Calculated properties

Q: What does HSE06 hybrid DFT give for the (1 0 0) surface of Ti₂VO₆ (#58) (9.3 Å thin film) (remark: doubtful: the run may have ended in a false, metastable or unconverged electronic or spin state)?
A: The IP is 6.28 eV.

Task: estimate the DFT (PBEsol) result for SrPdAg₄ (#187).
Answer: electronic DOS in a window of about ±0.4 eV centered on the Fermi energy 0.291 states/eV per atom